First-principles data

Rb4HfSe4 (P42/nmc) was studied in r²SCAN+rVV10, where its bulk modulus equals 20 GPa. Within r²SCAN+rVV10, tetragonal Zn4MgSe5 (No. 82) is found to have an energy of formation of -0.94 eV/atom.